YTaN2O (No. 46) by PBEsol -> directionally averaged hole effective mass (harmonic mean) 1.585 m_e, Hill shear modulus 107.4 GPa, VRH Young's modulus 278.0 GPa, polycrystalline Poisson's ratio ν (Hill average) 0.294, longitudinal sound velocity v_l (polycrystalline) 6.577 km s⁻¹
In3AuO6 (P-1) by r2SCAN -> directionally averaged hole effective mass (harmonic mean) 1.212 m_e, maximum zone-centre vibrational frequency of the computational cell 648.0 cm⁻¹
Ba4Sr2ZrO8 (No. 139) by PBEsol -> directionally averaged hole effective mass (harmonic mean) 0.893 m_e, Hill shear modulus 44.66 GPa, VRH Young's modulus 113.9 GPa, maximum zone-centre vibrational frequency of the computational cell 548.7 cm⁻¹, E_mix (ref. Sr6ZrO8 and Ba6ZrO8, both Fm-3m) 28.67 meV atom⁻¹, polycrystalline Poisson's ratio ν (Hill average) 0.275
Ba2Ga2Al2Se3S5 (P1) by LDA (remark: doubtful) -> directionally averaged hole effective mass (harmonic mean) 0.687 m_e
InGa4P5 (No. 160) by r2SCAN -> directionally averaged hole effective mass (harmonic mean) 0.288 m_e
InAlO3 (No. 148) by r2SCAN -> directionally averaged hole effective mass (harmonic mean) 2.177 m_e
AgTlSe2O8 (No. 12) by TASK (remark: doubtful) -> directionally averaged hole effective mass (harmonic mean) 3.292 m_e
K2CdThTe4 (No. 10) by PBEsol -> directionally averaged hole effective mass (harmonic mean) 0.529 m_e, Hill shear modulus 10.72 GPa, VRH Young's modulus 28.45 GPa, polycrystalline Poisson's ratio ν (Hill average) 0.327, longitudinal sound velocity v_l (polycrystalline) 2.755 km s⁻¹
Mg3ZnSi4As8 (No. 1) by PBEsol -> directionally averaged hole effective mass (harmonic mean) 0.247 m_e, Hill shear modulus 29.64 GPa, VRH Young's modulus 77.14 GPa, maximum zone-centre vibrational frequency of the computational cell 403.3 cm⁻¹, E_mix (ref. MgSiAs2 and ZnSiAs2, both Pna21) 7.358 meV atom⁻¹, polycrystalline Poisson's ratio ν (Hill average) 0.301
K2NaGaI4 (No. 10) by PBEsol (remark: doubtful) -> directionally averaged hole effective mass (harmonic mean) 1.892 m_e
Ga5PAs4 (No. 119) by SCAN -> directionally averaged hole effective mass (harmonic mean) 0.114 m_e
PbGe2Si3N8 (No. 166) by r2SCAN -> directionally averaged hole effective mass (harmonic mean) 0.944 m_e
Ag3VS2Te2 (Cmm2) by LDA+U -> directionally averaged hole effective mass (harmonic mean) 0.507 m_e
Cu2Al2S3O (No. 6) by LDA+U (remark: doubtful) -> directionally averaged hole effective mass (harmonic mean) 0.655 m_e
KYSSe (R3m) by r2SCAN -> directionally averaged hole effective mass (harmonic mean) 0.553 m_e
ScBi2S4Br (No. 12) by r2SCAN -> directionally averaged hole effective mass (harmonic mean) 0.654 m_e
RbGaSbH (No. 156) by PBEsol -> directionally averaged hole effective mass (harmonic mean) 0.105 m_e, Hill shear modulus 17.30 GPa, VRH Young's modulus 42.79 GPa, C11 72.01 GPa, C12 20.76 GPa
Co2SbAsS2 (No. 4) by r2SCAN -> directionally averaged hole effective mass (harmonic mean) 0.535 m_e, maximum zone-centre vibrational frequency of the computational cell 393.7 cm⁻¹, E_mix (ref. CoAsS and CoSbS, both Pca21) 23.89 meV atom⁻¹
HgAsAlSeTe3 (No. 1) by mBEEF (remark: doubtful) -> directionally averaged hole effective mass (harmonic mean) 1.254 m_e
Hf2Se4BrCl3 (No. 1) by HSE06+D3(BJ) -> directionally averaged hole effective mass (harmonic mean) 2.383 m_e, maximum zone-centre vibrational frequency of the computational cell 329.8 cm⁻¹, E_mix (ref. HfSe2Cl2 and HfSe2Br2, both P-1) 0.640 meV atom⁻¹
double perovskite barium magnesium tungstate by PBEsol (remark: doubtful) -> directionally averaged hole effective mass (harmonic mean) 1.692 m_e
BaHBrCl (No. 6) by N12 (remark: doubtful) -> directionally averaged hole effective mass (harmonic mean) 1.161 m_e
In2GaAl2P5 (No. 119) by BLYP -> directionally averaged hole effective mass (harmonic mean) 0.209 m_e
Sc2AlF9 (No. 164) by EV93 (remark: doubtful) -> directionally averaged hole effective mass (harmonic mean) 3.343 m_e